formula & space group & method & result \\
\hline
alpha-Ta2C & P-3m1 & r²SCAN, from the optical spectrum & Drude plasma frequency 3.85 eV \\
CdIn4As4Se & R3m & DFT (r2SCAN) & net spin moment 0.00 μB per atom \\